Calculated properties

- (110) surface of copper, initially bare, with 2.8 chlorine atoms added per square nanometer, recoil ejection of Cl from the surface, kick along the outward normal to the Cl atom, which has 2 Cl-Cu bonds to the surface and is outermost, 0.72 nm² cell at 0 K, one trajectory after a recoil of 4.061 eV: r²SCAN molecular dynamics max. Cl restoring force 2.10 eV/Å, Cl rise at F_max 0.67 Å, ejection angle from the surface normal as the Cl clears the surface 3 degrees, lateral KE of the ejected Cl as it comes clear 0.00 eV, total kinetic energy of the slab atoms at the moment the Cl comes clear 0.10 eV, max atomic displacement (slab atoms, at the time of Cl escape) 0.15 Å